Hf at the Al position (Hf_Al) in ordered AlSb0.125As0.875 in F-43m, No. 216 (ordered alloy, 16e, As×4 at 2.48 Å on average, atoms exchanged with elemental reservoirs) was studied in HSE06 hybrid DFT (remark: a hybrid suits this metal reservoir poorly; not checked against measurements), where its defect formation energy E^f for a mid-gap Fermi level equals 0.80 eV, its ground-state defect charge for EF − EV = Eg/2 equals 1 e, its formation energy E_f of the defect with charge +1 for a Fermi level at the top of the valence band equals -0.03 eV and its formation energy E_f of the defect with charge 0 for a Fermi level at the top of the valence band equals 1.38 eV. Within HSE06 hybrid DFT, the complex formed by La at the Zr position and Ti at the Zr position (La_Zr–Ti_Zr) in baddeleyite (ZrO2) (charge -2, spin 1/2, about C1 symmetry, nucleus: La with 7 O at 2.27 to 2.48 Å, part of the defect, 3.8 Å from the atom with the most spin) is found to have a net unpaired spin inside the atomic Voronoi polyhedron of 0.002 electrons and a Nd↑ − Nd↓ in the atom's PAW sphere of 0.001 electrons. Within r2SCAN meta-GGA, cleavage on the (001) plane of TaP in I41md (NbAs-type structure, cut between atomic planes 1.90 Å apart, with Ta outermost on one side and P on the other) (remark: r2SCAN probably overstates the clean faces' magnetism) is found to have a traction at a rigid opening displacement of 1.4 Å of 19.3 GPa, a traction at a rigid opening displacement of 1.9 Å of 8.83 GPa, a traction at a rigid opening displacement of 2.6 Å of 2.98 GPa and a traction at a rigid opening displacement of 3.6 Å of 0.70 GPa. Within LAK ΔSCF on r2SCAN geometries, an O atom (neighbours Ga at 1.83 Å (which has 4 O), Ga at 1.85 Å (3 O), Zn at 1.99 Å (4 O); 3.44 Å from the defect) at an O vacancy holding one H (charge -1; as H on metal; the missing O was bonded to 2 Ga and 1 Zn; nearest metals Ga at 1.4 Å, Ga at 2.0 Å, Zn at 2.0 Å, Ga at 3.3 Å and Ga at 3.5 Å) in amorphous Ga-Zn mixed oxide with a molar Ga-to-Zn ratio of 1:1 (remark: not checked against measurements; a learned potential made the glass; metals trap two of the electrons; includes a lasting rearrangement of the glass; without the cell's charged background, about 0.2 eV higher per unit of positive charge) is found to have an O 1s XPS binding energy shift vs. the mean over O atoms in the defect-free film of -0.21 eV. Within RPBE//r2SCAN+rVV10, the removal of one surface atom as NiO(g) on (010) surface of NiSi (indexed in Pnma with b as the shortest axis), initially clean, following adsorption of 7.1 oxygen atoms per nm² (A = 1.13 nm² per surface cell) (remark: not checked against measurements; a rebuilt layer, which a real surface needn't reach; an upper bound; the starting surface has a lower form) is found to have an energy required for removal at the least strongly held site found, any ligands being taken from the surface of 7.15 eV. Within ωB97X-D3(BJ), the reactant complex of the gas-phase protolysis IrF6 + (CH3)2NNH2 → Ir(CH3N(CH3)NH)F5 + HF (quartet) is found to have an Ir–F distance (bond broken in the reaction) of 1.94 Å, an Ir–F Mayer BO (bond cleaved in the reaction) of 0.64, a H–N distance (bond broken in the reaction) of 1.02 Å, a H–N Mayer BO (bond cleaved in the reaction) of 0.92, a d(Ir–N) for the bond formed by the reaction of 3.53 Å and a Mayer bond order (MBO) of the Ir–N bond created during the reaction of 0.00. Within HSE06 hybrid DFT, the complex formed by B at the Si position and Si on the N site (B_Si–Si_N) in β-Si3N4 in P63/m, No. 176 (charge +1, spin 1/2, on the N site with 3 Si at a mean 1.73 Å, about C1 symmetry, nucleus: N with 1 B at 1.55 Å and 2 Si at 1.74 to 1.75 Å, 2.54 Å from the atom with the most spin) is found to have a ¹⁴N HFC principal value Aii (lowest in magnitude) of 15.5 MHz, a ¹⁴N HFC principal value Aii (second largest in magnitude) of 15.8 MHz, an A(¹⁴N) principal value (largest in magnitude) of 34.6 MHz and a core spin-polarisation contribution to the ¹⁴N Fermi contact term of -5.94 MHz. the gas-phase ion-pair formation e⁻ + Mg(SiMe3)Cl → Mg(SiMe3)⁺ + Cl⁻ + e⁻ was studied in B2GP-PLYP-D3(BJ)//ωB97X-D3(BJ) (remark: not checked against measurements), where its thermochemical onset at 0 K equals 7.03 eV.